formula	system	theory	remark	result
amorphous SiO2 with 4.1 OH/nm²	reaction O-H* + MoOF4 → O-MoF4(OH)*, 1.45 nm² cell, gas at 10 Pa	transition-state theory on ωB97M-V//r²SCAN+rVV10	r2SCAN+rVV10 missed its lab check on sticking probabilities; one patch of a glass that a learned potential made; the product can fall back, so it assumes a further step that takes 1 s; the slab has a lower form; with estimated vibrations	log10(r_net / s⁻¹) per site at 150 °C, competing reactions neglected -12.9; log10(r_net / s⁻¹) per site at 250 °C, competing reactions neglected -13.1; log10(r_net / s⁻¹) per site at 350 °C, competing reactions neglected -13.3; log10(r_net / s⁻¹) per site at 450 °C, competing reactions neglected -13.4
amorphous Si3N4 with 4.3 F and 4.3 NH per nm²	reaction F* + Hf(NMe2)4 → NMe2* + HfF(NMe2)3 (Hf(NMe2)4 = tetrakis(dimethylamido)hafnium), 1.16 nm² cell, gas at 10 Pa	transition-state theory on rev-vdW-DF2//r²SCAN+rVV10	this method missed its lab check on sticking probabilities; its edge-sharing tetrahedra may be unusually reactive; one patch of a glass that a learned potential made; the slab has a lower form; with estimated vibrations	log10(r_net / s⁻¹) per site at 150 °C, competing reactions neglected -4.9; log10(r_net / s⁻¹) per site at 250 °C, competing reactions neglected -5.0; log10(r_net / s⁻¹) per site at 350 °C, competing reactions neglected -5.0; log10(r_net / s⁻¹) per site at 450 °C, competing reactions neglected -5.1
bare (0001) face of ruthenium	reaction RuO4 → RuO3* + O* at a full inhibitor layer of HCOOH (bound by HCOOH → CHO2* + ½ H2; 7.6 per nm²), less one molecule per cell,, 1.57 nm² cell, gas at 10 Pa	transition-state theory on optB88-vdW//r²SCAN+rVV10	not checked against measurements; its electronic state is in doubt; the inhibitors move aside, over an unknown barrier; the product can fall back, so it assumes a further step that takes 1 s; with estimated vibrations	log10(r_net / s⁻¹) per site at 150 °C, competing reactions neglected -5.3; log10(r_net / s⁻¹) per site at 250 °C, competing reactions neglected -4.2; log10(r_net / s⁻¹) per site at 350 °C, competing reactions neglected -3.5
amorphous HfO2 with 6.7 OH per nm²	reaction O-H* + HfCp2Cl2 → O-Hf(C5H5)Cl2* + CpH (HfCp2Cl2 = dichlorobis(cyclopentadienyl)hafnium) at a full inhibitor layer of butanethiol (bound by BuSH + OH* → C4H9S* + H2O; 3.3 per nm²), 1.19 nm² cell, gas at 10 Pa	transition-state theory on ωB97M-V//r²SCAN+rVV10	not checked against measurements; a surface atom is drawn up, over an unknown barrier; from a constrained structure, not a true saddle; one patch of a glass that a learned potential made; with estimated vibrations	log10(r_net / s⁻¹) per site at 150 °C, competing reactions neglected -21.3; log10(r_net / s⁻¹) per site at 250 °C, competing reactions neglected -17.6; log10(r_net / s⁻¹) per site at 350 °C, competing reactions neglected -15.2